| Compound | Space group | Case | Theory | Remark | Result |
|---|---|---|---|---|---|
| Ru3Rh2CoAl6 (001) | Immm | 6.3 Å thick | WC | - | WF 4.7 eV |
| WCuAl | P3_112 | - | DFT-PBEsol | - | formation energy per atom 0.2 eV/atom |
| SrPdCuGe2 (100) | I-4m2 | 6.5 Å thick | DFT-PBEsol | - | WF 3.8 eV |
| Mg2Sc6O | Fm-3m | Li-on-Mg substitution (Li_Mg), substitution level 1/8 | DFT-r2SCAN | - | substitution energy E_sub 0.9 eV |
| Hf6In2N (0001) | P-3m1 | 10.2 Å thick | DFT-HSE06 | - | DOS within ~0.2 eV of EF 0.773 states/eV per atom |
| SrPb2Te3 | C2/m | - | mBEEF | doubtful | orientationally averaged effective hole mass (harmonic average) 0.194 mₑ |
| Ti6CN5 | P-3m1 | P-on-N substitution (P_N) (site 3 of 3), substitution level 1/20 | DFT-r2SCAN | - | length of lattice vector a 3.026 Å; lattice constant c 14.87 Å; doped-site bond distance d_avg, averaged over the 6 nearest neighbours 2.306 Å; volumetric strain based on volume per atom 2.510 % |
| Pd14CuBi | Amm2 | neutral Cu-on-Pd antisite (site 2 of 7), 32-atom cell, from the pure elements | MACE-MPA-0 (machine-learned potential) | - | energy of formation -0.2 eV |